Computed values

1. the reaction Mo(CH2CHCH2)Cp(CO)2(g) → Mo(s) + CH2CCH2(g) + 5/2 C2H2(g) + 2 CO(g) + 1/2 H2(g): ωB97M-V with measured sublimation enthalpies (remark: this method missed its lab check) 298 K reaction enthalpy 6.79 eV
2. reaction Ru(acac)3(g) + 9 H2O(g) → Ru(s) + 15 CO(g) + 39/2 H2(g), acac: acetylacetonate: ωB97M(2) with measured sublimation enthalpies (remark: the same calculation in ωB97M-V missed its lab check) 298 K reaction enthalpy 16.72 eV